{"formula": "Li3Cd2InS4", "sg": "P-3m1", "xc": "a calculation of effective masses (r²SCAN on HSE06's structure, without spin-orbit coupling)", "average effective mass of holes with the r²SCAN functional [mₑ]": 0.71, "electron effective mass for density of states calculations [mₑ]": 1.58, "electron effective mass in the lightest direction [mₑ]": 0.61, "electron effective mass in the heaviest direction [mₑ]": 1.21, "energy separation to the next conduction band at the CBM [eV]": 1.62, "hole DOS mass [mₑ]": 1.84}